Computed values

Task: estimate the r2SCAN result for CuAgGa2Se4 [Fmm2].
Answer: energy difference ΔE with respect to the I-4 ordered configuration 21.26 meV atom⁻¹

Q: What does r²SCAN+rVV10 give for MgAg₂GeSe₄ [No. 1] (remark: doubtful: it includes the strain energy of another functional's geometry)?
A: The energy difference ΔE with respect to the I-4 ordered configuration is 20.10 meV atom⁻¹.